DFT results

## adsorbate-free Ti(0001), N atom (in H3N2; bonded to H and N, and to 3 Ti of the surface) of the adsorbed product of the step N2H4 → NHNH2* + H* (N2H4 dissociates at a bond to H), θ = 0.84 nm⁻²
PBEsol ΔSCF on r2SCAN+rVV10 geometries results
remark: not checked against measurements; the product may have lower forms
vacuum-referenced N 1s binding-energy shift (work function of the adsorbate-free surface added) vs. gas-phase N2H4 (N bonded to 2 H and N): -2.21 eV

## bare Rh(111) substrate, ordered monolayer of the amine C8H19N (R-NH2 → RNH2*, R = octyl), packing density 4.6 molecules/nm², 2 per supercell
BEEF-vdW on rev-vdW-DF2 geometries results
remark: this kind of calculation missed its lab check; such changes were mostly too negative
work function shift ΔΦ on coating: -3.05 eV

## CH3CH2OH* → CH3CH2O* + H* on Ru(0001) with 0.6 p-cymene molecules per nm² preadsorbed, 1.59 nm² cell, cymene: p-cymene
rev-vdW-DF2 results
oxygen-hydrogen distance in the activated complex (bond being broken): 1.41 Å
imaginary frequency of the transition state (magnitude, rigid slab): 1162 cm⁻¹
q_ads(TS), net Bader charge: -0.38 e
ΔE_ZPE‡ for the forward reaction: -0.24 eV

## clean Si(001)-(2×1) under +3.0% biaxial strain, reaction S (adatom) + Si (top layer) → S (top layer) + Si (adatom) (incorporation of an adatom), 2.51 nm² slab cell
RPBE//r2SCAN+rVV10 results
remark: not checked against measurements; a bare dimer is flat rather than buckled in some state; on this stretched face a flat dimer may be lower
ΔE_inc (negative if favourable): 0.87 eV

## (101) surface of α-cristobalite SiO2 with 4.9 Q³ silanols per nm², reaction O-SiH2Me* + H2O → O-SiHMe(OH)* + H2 (co-reactant's ligand exchange; following O-H* + SiH3Me → O-SiH2Me* + H2; the grafted Si is bonded to one O of the surface), periodic cell with a 1.63 nm² cross section
HSE06-D3(BJ)//r2SCAN+rVV10 results
remark: r2SCAN+rVV10 missed its lab check on barriers
activation energy from the adsorbed state: 1.35 eV
barrier height measured from the separated reactants: 0.70 eV
reverse barrier from the adsorbed products: 2.07 eV

## silyl-transfer reaction MoOCl3 + SiH2Cl2 → MoO(SiHCl2)Cl2 + HCl in the gas phase
transition-state theory with Eckart tunneling on ωB97M-V//ωB97X-D3(BJ) results
remark: not checked against measurements
common logarithm of the high-pressure limiting rate coefficient in cm³ molecule⁻¹ s⁻¹ at 100 °C: -31.5
common logarithm of the high-pressure limiting rate coefficient in cm³ molecule⁻¹ s⁻¹ at 200 °C: -28.0
common logarithm of the high-pressure limiting rate coefficient in cm³ molecule⁻¹ s⁻¹ at 300 °C: -25.7
common logarithm of the high-pressure limiting rate coefficient in cm³ molecule⁻¹ s⁻¹ at 400 °C: -24.1

## a regular Ga-O bond near the interface of amorphous SiO2 on β-Ga2O3(-201), 0.0 Å into the β-Ga2O3 from interface 1, total charge 0, reaction: Ga-O + HF → Ga-F + H-O
RPBE results
remark: one path at one site in one model; may include a change elsewhere in the stack; not checked against measurements
reaction energy ΔE_r (E_FS − E_IS): 0.42 eV

## reaction [Bi(HSO4)(H2O)7]²⁺ ⇌ [Bi(SO4)(H2O)6]⁺ + H2O + H⁺ in aqueous solution, ligand, in any protonation state: sulfate
PBE0-D3(BJ)/SMD//B3LYP-D4 with no outer waters and a literature proton hydration energy results
remark: the same calculation in ωB97M-V/SMD missed its lab check; the method's mean absolute error on like measurements is 4.1 log units
pKa (25 °C): -5.0